Calculated properties

Compound; Space group; System; Method; Density of states within about 0.4 eV of the Fermi level [states/eV per atom]
Ba-Pd-Ga-Sn compound Ba2Pd3Ga4Sn; #21; point defect La_Ba, 1 out of 6; HSE; 0.442